DFT results

When HfCl4 adsorbed on a full inhibitor layer of butylphosphonic acid (bound by BuPO3H2 + OH* → PC4H10O3* + H2O; 1.4 per nm²), less one molecule per cell, on amorphous WO$_{3}$, OH coverage 4.1 nm⁻² (native WOx model) (1.46 nm² supercell) is calculated with r²SCAN+rVV10 (remark: one patch of a glass that a learned potential made), the shortest distance from the molecule's Cl to an inhibitor's H is 2.40 Å, the shortest distance from the molecule's Hf to an inhibitor's O is 2.44 Å, the shortest distance from the molecule's Hf to the surface's O is 2.18 Å, the height of the precursor's Hf above the undisturbed layer's top heavy atom is -0.3 Å and the net Bader charge of the adsorbed molecule is -0.04 e. We ran r²SCAN+rVV10 on MoCl5 adsorbed on a full inhibitor layer of (dimethylamino)dimethyl(3,3,3-trifluoropropyl)silane (bound by SiMe2(C2H4CF3)(NMe2) + H* → SiC5H10F3* + C2H7N; 2.1 per nm²) on amorphous SiO$_{2}$ with 4.1 OH/nm² (1.45 nm² supercell) (remark: one patch of a glass that a learned potential made; the slab has a lower form) and found that its shortest distance from the molecule's Cl to an inhibitor's H is 2.80 Å, its height of the precursor's Mo above the undisturbed layer's top heavy atom is -0.9 Å and its net Bader charge of the adsorbed molecule is 0.03 e.